Simulation summary

Within HSE06 ΔSCF on r2SCAN geometries, an O atom (neighbours Ga at 1.82 Å (which has 4 O), Zn at 2.04 Å (3 O), In at 2.10 Å (5 O); 2.38 Å from the defect) at an O vacancy (charge +2; the missing O was bonded to 2 In, 1 Ga and 1 Zn; nearest metals Zn at 1.8 Å, Ga at 2.5 Å, In at 2.6 Å, In at 2.7 Å and Zn at 3.5 Å) in a-In–Ga–Zn–O with cation ratio In:Ga:Zn = 4:2:3 (remark: not checked against measurements; a learned potential made the glass; the structure isn't a minimum in HSE06; without the cell's charged background, about 0.2 eV higher per unit of positive charge) is found to have an O 1s core-level binding energy shift relative to the O average in the defect-free film of 0.22 eV. Within r2SCAN-D4//ωB97X-D3(BJ), the Cl-loss channel forming SnH₂⁻ in DEA to gaseous SnH₂Cl (remark: not checked against measurements) is found to have a reaction threshold energy from thermochemistry at 0 K of 1.70 eV. the gas-phase ligand exchange SiH3N(CH3)2 + SiH3N(CH3)2 → SiH2(N(CH3)2)2 + SiH4 was studied in PW6B95-D3(BJ)//ωB97X-D3(BJ) (remark: not checked against measurements), where its heat of reaction ΔH at 298 K equals -26.4 kJ/mol. An O atom (bonded to 2 Ga and 1 Zn; 3.61 Å from the defect) at an O vacancy (charge 0; the missing O was bonded to 2 In and 1 Ga; nearest metals In at 1.7 Å, In at 2.1 Å, Ga at 2.4 Å, Ga at 3.1 Å and Ga at 3.4 Å) in amorphous InGaZnO4 (cooled at 270 K/ps) was studied in HSE06 on r2SCAN geometries (remark: such values missed their lab check; a learned potential made the glass; the structure isn't a minimum in HSE06), where its nuclear quadrupole coupling constant C_Q of ¹⁷O equals 5.32 MHz.